PET-OMat-S (machine-learned potential) gives trigonal MoPt₃Si₅ [#156] a minimum optical phonon frequency ω_min at the Γ point (imaginary modes negative) of 27.28 cm^-1.
PET-OMat-S (machine-learned potential) gives orthorhombic GaAl₂BSb₄ [#44] a minimum optical phonon frequency ω_min at the Γ point (imaginary modes negative) of -71.81 cm^-1.
MACE-MPA-0 (machine-learned potential) gives orthorhombic Pb₃LaSe₄ [#65] (remark: doubtful: it relaxed to a cell whose proportions differ from the given one's by over 8%) a minimum optical phonon frequency ω_min at the Γ point (imaginary modes negative) of 12.21 cm^-1.
HSE06 gives tetragonal NbGeO₄ [#82] a minimum optical phonon frequency ω_min at the Γ point (imaginary modes negative) of 97.61 cm^-1.
PET-MAD-S 1.6 (machine-learned potential) predicts that Y2ZnIn [P4/mmm] has a minimum optical phonon frequency ω_min at the Γ point (imaginary modes negative) of 96.68 cm^-1.
MACE-MPA-0 (machine-learned potential) gives cubic Mn₃Si [#223] a minimum optical phonon frequency ω_min at the Γ point (imaginary modes negative) of 102.2 cm^-1.
BEEF-vdW predicts that tetragonal LaTaN₂O [#99] has a minimum optical phonon frequency ω_min at the Γ point (imaginary modes negative) of 65.07 cm^-1.
PET-OMat-S (machine-learned potential) predicts that rhombohedral SbAlF₆ [#148] has a minimum optical phonon frequency ω_min at the Γ point (imaginary modes negative) of 82.84 cm^-1.
EAM (force field) predicts that NiAu4 [I4/mmm] has a minimum optical phonon frequency ω_min at the Γ point (imaginary modes negative) of 52.93 cm^-1.
PET-OMAD-S (machine-learned potential) gives tetragonal Ti₄PtGa [#97] a minimum optical phonon frequency ω_min at the Γ point (imaginary modes negative) of 75.08 cm^-1.
LDA predicts that tetragonal FeIr₆Cu [#123] (remark: doubtful) has a minimum optical phonon frequency ω_min at the Γ point (imaginary modes negative) of 96.34 cm^-1.
r2SCAN+D3(BJ) gives C8H8BrNO2 [P21] (at 2 GPa) a minimum optical phonon frequency ω_min at the Γ point (imaginary modes negative) of 36.16 cm^-1.